DFT results

K2HgSe2 [C2/m] was studied in optPBE-vdW, where its mh* (harmonic average over directions) equals 1.019 m0. MnAu [Pm-3m] was studied in PBEsol (remark: doubtful: the cell's symmetry or starting geometry may have kept it from a lower structure), where its calculated density equals 13.55 g/cm^3, its mean nearest-neighbour distance equals 2.717 Å, its a-axis lattice constant equals 3.137 Å and its average distance from the Au site to its 12 nearest neighbors equals 2.857 Å. Experiment gives MnAu (Pm-3m) a = 3.255 Å (β, CsCl type).